Calculated properties

Q: What does PBE0-D3(BJ) give for the gas-phase reaction VBr → V + Br?
A: The V-Br bond distance to the departing ligand in the reactant complex is 2.371 Å, the cumulative Wiberg-Mayer bond order of the leaving ligand to the remaining fragment is 0.76, the relaxed force constant of the cleaved bond, before cleavage is 171 N/m, the total Bader charge of the departing ligand in the reactant complex is -0.68 e and the electronic dissociation energy to frozen fragments is 413 kJ/mol.